Simulation summary

Calculations on HfRuBr6 (P-31m) with TM (remark: doubtful) yield a hole conductivity effective mass (directional harmonic mean) of 8.243 m0.
With rVV10, we obtain for VBrCl (#156) (remark: not the ground state; doubtful) a hole conductivity effective mass (directional harmonic mean) of 3.972 m0.
With PBEsol, we obtain for BVO₄ (#141) a hole conductivity effective mass (directional harmonic mean) of 1.869 m0, a VRH shear modulus G of 175.3 GPa, a Young's modulus (Voigt–Reuss–Hill average) of 433.5 GPa, an elastic modulus C11 of 522.9 GPa and an elastic modulus C12 of 61.46 GPa.
Calculations on PbMn2I6 (C2/m) with r²SCAN+rVV10 (remark: doubtful) yield a hole conductivity effective mass (directional harmonic mean) of 1.080 m0.